Computed values

## Ru(0001), with a quarter layer of O in hcp hollows (2×2), surface Ru atom (bonded to 9 Ru, and to Cl of the adsorbate; 1.2 Å below the adsorbate-free surface's top heavy atom) beside reacted HCl (split into Cl (on Ru) and H (on Ru)), coverage 0.99 per nm²
PBEsol ΔSCF on r2SCAN+rVV10 geometries results
remark: other products may be lower
core-level Ru 3d5/2 binding energy (from the Fermi level, calibrated to one measured line): 279.65 eV
core-level Ru 3d5/2 binding-energy shift (relative to the substrate's own line): -0.34 eV